DFT results

Q: What does harmonic transition-state theory on r2SCAN+rVV10//rev-vdW-DF2 give for the reaction Mo(PhEt)2* → Mo(cyclo[C(CHCH3)CHCHCHCHCH])(PhEt)* + H* on Mo(110) precovered with 1.1 PhEt per nm² (1.75 nm² cell, PhEt: ethylbenzene) (remark: the same calculation in rev-vdW-DF2 missed its lab check on clean surfaces' barriers; any barrier to entering the layer is left out; may be too fast, as any rise to the separated fragments isn't counted)?
A: The common logarithm of the reaction probability per surface collision from the gas phase at 300 °C, layer blocking not included is 0.0.

Task: estimate the harmonic transition-state theory on optB88-vdW//rev-vdW-DF2 result for the decomposition of HCOOH* to CHOH* + O* on the (0001) surface of ruthenium precovered with ethylbenzene at 1.3 molecules per square nanometer (1.59 nm² cell, PhEt: ethylbenzene) (remark: the same calculation in rev-vdW-DF2 missed its lab check on clean surfaces' barriers; any barrier to entering the layer is left out).
Answer: common logarithm of the reaction probability per surface collision from the gas phase at 300 °C, layer blocking not included -2.5